formula & symmetry & system & functional & remark & result \\
\hline
clean GaAs(110) surface & - & W atom (in F5W; bonded to 5 F, and to As of the surface) of the adsorbed product of the step WF6 → WF5* + F*, adsorbate coverage of 0.74 per nm² & PBEsol ΔSCF on r2SCAN+rVV10 geometries & its lab check passed, but had no case like this; its calibration, in a metal, may not carry over; the product may have lower forms; less sure, as electrons probably drifted into a level that the hole pulls down; less sure for a transition metal in a compound & core-level W 4f7/2 binding energy (from the vacuum level of the adsorbate-free surface, calibrated to one measured line) 39.72 eV \\
monoclinic ZrO2 & #14 & zirconium-site rhodium, charge +1, spin 1, about C1 symmetry, nucleus: O with 1 Rh at 1.91 Å and 2 Zr at 2.13 to 2.14 Å, 1.91 Å from the atom with the most spin, mean of 2 alike & DD-PBE0 on HSE06 geometries & - & isotropic ¹⁷O hyperfine coupling a -5.32 MHz; axial ¹⁷O hyperfine coupling b (A∥ = a + 2b) -8.98 MHz; quadrupole coupling eQVzz/h of ¹⁷O -6.50 MHz; net spin on the atom (in its Voronoi cell) 0.090 electrons \\
amorphous In-Zn oxide (In:Zn = 1:5) & - & O atom (bonded to 1 In and 2 Zn at 1.94 to 2.14 Å), defect-free, quenched sample 5 & LAK on r2SCAN geometries & such values missed their lab check; a learned potential made the glass & quadrupole coupling C_Q of ¹⁷O 3.77 MHz \\
the gas-phase protolysis Ti(CH3O)3Cl + CH3OH → Ti(CH3O)4 + HCl & - & - & transition-state theory with Eckart tunneling on PBE0-D3(BJ)//ωB97X-D3(BJ) & the same calculation in ωB97M-V missed its lab check on rates & log10 of the rate constant in cm³ molecule⁻¹ s⁻¹ (100 °C, high-pressure limit) -15.5; log10 of the rate constant in cm³ molecule⁻¹ s⁻¹ (200 °C, high-pressure limit) -15.1; log10 of the rate constant in cm³ molecule⁻¹ s⁻¹ (300 °C, high-pressure limit) -14.9; log10 of the rate constant in cm³ molecule⁻¹ s⁻¹ (400 °C, high-pressure limit) -14.8 \\
α-AlF3 & R-3c & Au on Al's site & HSE06 & this charge state isn't settled & distance from the Au atom to its nearest neighbour, F (charge +2) 1.89 Å; displacement of the Au atom from the lattice site (charge +2) 0.00 Å; distance from the Au atom to its nearest neighbour, F (charge +1) 1.91 Å; displacement of the Au atom from the lattice site (charge +1) 0.00 Å; distance from the Au atom to its nearest neighbour, F (charge 0) 2.05 Å; displacement of the Au atom from the lattice site (charge 0) 0.00 Å \\
NiSi on Ni/Si-terminated NiSi(111) (thermal ALD, pulse order: Ni(Me-amd)2, Si2H6) & - & doses: 10 Pa for 2 s then 100 Pa for 10 s, with 5 s purges, Me-amd: N,N'-dimethylacetamidinate & a mean-field microkinetic model on r2SCAN+rVV10//rev-vdW-DF2 (worse than guessing on published processes) & this model missed its lab check; growth from the precursor alone may be false; the precursor already loosens a ligand as it lands; the model has no sink for the precursor's carbon, so any that stays limits growth; saturation is unsure, as dense layers rebuild the surface; unlimited, CVD-like growth from an endless supply of gas, off the film's composition, with solid Si3N4 favoured & net Ni growth per cycle (300 °C) 1.2 atoms/nm²; net Si growth per cycle (300 °C) 2.3 atoms/nm² \\
amorphous La2Hf2O7 & - & reaction Hf-O + NH3 → Hf-NH2 + H-O of one molecule with one Hf-O bond, at one 2.03 Å bond picked for a low transition state, with the attacked Hf bonded to 6 O, and the leaving O to 1 Hf and 3 La at angles of 87°, 95° and 96° to the bond & PBE0-D3(BJ) on r2SCAN+rVV10 geometries & barely checked against measurements; a learned potential made the glass; other bonds change too; probably about 0.2 eV too low, to judge by coupled cluster on molecules; the search is unsure in glasses with a metal; the attacked bond doesn't fully break; a higher saddle may lie on the way & transition-state energy (relative to the free gas and the empty glass) 0.60 eV \\
bare Rh(111) & - & band of the antisymmetric deformation of CH3 bonded to Al (mixed with the antisymmetric deformation of CH3 bonded to Al and Rh; 3 modes per cell) at the reacting site after the step AlMe3 → AlMe2* + Me*, 1.0 nm² cell & rev-vdW-DF2 & not checked against measurements; the product may have lower forms & infrared intensity (per cell, field normal to the surface) 0.1 km/mol \\
aminated monoclinic HfO2(001) with surface densities of 3.8 bridging NH2/nm² and 3.8 bridging OH/nm² & - & band of the Hf-Cl stretch of Cl bonded to Hf (the higher in wavenumber of 2 such; one mode per cell) at the reacting site after the step N-H* + HfCl4 → N-HfCl3* + HCl, slab model with a cell area of 1.1 nm² & PBEsol & not checked against measurements; the product may have lower forms & infrared intensity (per cell, field normal to the surface) 21 km/mol \\
α-cristobalite SiO2(101) with 4.9 NH2 per nm² & - & etch step (*O)3SiF + H2O(g) → (*O)2SiF(OH) + *OH (H2O breaking the Si-O back bond), 1.63 nm² cell & transition-state theory on HSE06-D3(BJ)//r2SCAN+rVV10 & r2SCAN+rVV10 missed its lab check on barriers; the surface is metastable, as it has a lower form & log10 of the rate of crossing the barrier in s⁻¹ (from the gas at 1 Torr, per free site, 25 °C) -14.6; log10 of the rate of crossing the barrier in s⁻¹ (from the gas at 1 Torr, per free site, 250 °C) -7.7; log10 of the rate of crossing the barrier in s⁻¹ (from the gas at 1 Torr, per free site, 600 °C) -4.0; log10 of the rate constant of crossing the barrier in s⁻¹ (from the adsorbed state, 25 °C) -11.6; log10 of the rate constant of crossing the barrier in s⁻¹ (from the adsorbed state, 250 °C) -1.6; log10 of the rate constant of crossing the barrier in s⁻¹ (from the adsorbed state, 600 °C) 3.6 \\
elementary step CH3N* → CH2N* + H* at the Si/Ti-terminated (0001) surface of Ti5Si3 & - & - & harmonic transition-state theory on rev-vdW-DF2 & this method missed its lab check on barriers; the program warned about an electronic state & log10 of the forward rate constant in s⁻¹ (200 °C) 5.4; log10 of the forward rate constant in s⁻¹ (300 °C) 6.7; log10 of the forward rate constant in s⁻¹ (400 °C) 7.6; log10 of the backward rate constant in s⁻¹ (300 °C, per site at unit coverages) 0.2 \\
Si(100)-(2×1), with one Br on each dimer atom & - & etch step (*Si)2SiBr2 + HBr(g) → (*Si)SiBr3 + *SiH (HBr breaking the Si-Si back bond; once the site has reacted with 1 Br2), 1.18 nm² cell & ωB97M-V//r2SCAN+rVV10 & r2SCAN+rVV10 missed its lab check on barriers; a higher saddle may lie on the way; a lower path may exist; includes the strain of a crowded layer; one ligand starts as a bridge to another atom; other bonds change too; the saddle covers only a later part of the step & activation barrier (from the adsorbed state) 2.62 eV; transition-state energy (relative to the separated reactants) 2.41 eV; overall barrier (largest rise from any state to a later one) 2.62 eV \\